Calculated properties

W_4/CH$_3$–Si(111) (one CH$_3$ on each top-layer Si atom), best structure from the search, no reaction with the substrate by DFT (PBEsol) (remark: the same calculation in r2SCAN+rVV10 missed its lab check; rests on an intact structure that is metastable against reacting with the surface) => binding energy per atom relative to isolated adatoms (positive = bound) 4.28 eV, E$_f$/atom, referenced to the bulk metal 4.66 eV, per-atom atomization energy of the supported cluster, to free atoms and the bare surface 4.49 eV, dissociation energy into adsorbed 2-atom and 2-atom clusters 5.72 eV
3-atom In cluster on Ru(0001), with a full layer of H in fcc hollows, best structure from the search, no reaction with the substrate by RPBE (remark: the same calculation in r2SCAN+rVV10 missed its lab check) => binding energy per atom relative to isolated adatoms (positive = bound) -0.04 eV, detachment energy of one atom to an isolated adatom -0.04 eV, per-atom atomization energy of the supported cluster, to free atoms and the bare surface 1.86 eV
supported Cu5 cluster on CH$_3$-modified SiO$_2$(101) (α-cristobalite phase, Si-CH$_3$ density 4.9 nm⁻²), best structure from the search, no reaction with the substrate by rev-vdW-DF2 (remark: the same calculation in r2SCAN+rVV10 missed its lab check) => binding energy per atom relative to isolated adatoms (positive = bound) 1.58 eV, detachment energy of one atom to an isolated adatom 1.84 eV, E$_f$/atom, referenced to the bulk metal 1.76 eV, per-atom atomization energy of the supported cluster, to free atoms and the bare surface 1.84 eV, dissociation energy into adsorbed 3-atom and 2-atom clusters 1.68 eV
a 4-atom Pd cluster on bare TiN(100), lowest form found, unreacted with the surface by RPBE (remark: the same calculation in r2SCAN+rVV10 missed its lab check) => binding energy per atom relative to isolated adatoms (positive = bound) 0.55 eV, detachment energy of one atom to an isolated adatom 1.08 eV, per-atom atomization energy of the supported cluster, to free atoms and the bare surface 2.40 eV, dissociation energy into adsorbed 2-atom and 2-atom clusters 1.23 eV
Ru_4/hydroxylated α-Al$_2$O$_3$(0001) with 15.3 μ-OH per nm², best structure from the search, no reaction with the substrate by DFT (PBEsol) (remark: the same calculation in r2SCAN+rVV10 missed its lab check; rests on an intact structure that is metastable against reacting with the surface) => binding energy per atom relative to isolated adatoms (positive = bound) 3.17 eV, detachment energy of one atom to an isolated adatom 5.05 eV
a 4-atom Co cluster on bare cubic TaN(100), distorted, lowest form found, unreacted with the surface by r2SCAN+rVV10 (remark: this method missed its lab check; the slab's magnetism may be an artefact; a soft, vacancy-free slab, unlike the real crystal; the flat form isn't level) => binding energy per atom relative to isolated adatoms (positive = bound) 0.66 eV, detachment energy of one atom to an isolated adatom 0.78 eV, per-atom atomization energy of the supported cluster, to free atoms and the bare surface 3.54 eV, dissociation energy into adsorbed 2-atom and 2-atom clusters 0.73 eV
a 2-atom Rh cluster on graphene, lowest form found, unreacted with the surface by r2SCAN+rVV10 (remark: this method missed its lab check) => binding energy per atom relative to isolated adatoms (positive = bound) 0.70 eV, detachment energy of one atom to an isolated adatom 1.40 eV, E$_f$/atom, referenced to the bulk metal 3.69 eV, per-atom atomization energy of the supported cluster, to free atoms and the bare surface 2.10 eV
a 6-atom Ni cluster on monolayer MoS2, lowest form found, unreacted with the surface by rev-vdW-DF2 (remark: the same calculation in r2SCAN+rVV10 missed its lab check) => binding energy per atom relative to isolated adatoms (positive = bound) 0.13 eV, detachment energy of one atom to an isolated adatom 0.21 eV, E$_f$/atom, referenced to the bulk metal 1.32 eV, dissociation energy into adsorbed 4-atom and 2-atom clusters 0.35 eV, dissociation energy into adsorbed 3-atom and 3-atom clusters 0.29 eV
6-atom Cu cluster on β-Si3N4(0001) with 6.0 Si-H and 6.0 NH per nm², best structure from the search, no reaction with the substrate by DFT (PBEsol) (remark: the same calculation in r2SCAN+rVV10 missed its lab check; rests on an intact structure that is metastable against reacting with the surface) => binding energy per atom relative to isolated adatoms (positive = bound) 1.58 eV, detachment energy of one atom to an isolated adatom 2.68 eV, E$_f$/atom, referenced to the bulk metal 1.55 eV, per-atom atomization energy of the supported cluster, to free atoms and the bare surface 2.52 eV, dissociation energy into adsorbed 4-atom and 2-atom clusters 2.11 eV, dissociation energy into adsorbed 3-atom and 3-atom clusters 3.19 eV
3-atom Ti cluster on the bare AlN(10$\bar{1}$0) surface, best structure from the search, no reaction with the substrate by DFT (PBEsol) (remark: the same calculation in r2SCAN+rVV10 missed its lab check; its magnetic state differs between methods; the flat form isn't level) => binding energy per atom relative to isolated adatoms (positive = bound) 0.48 eV, E$_f$/atom, referenced to the bulk metal 0.99 eV, per-atom atomization energy of the supported cluster, to free atoms and the bare surface 4.84 eV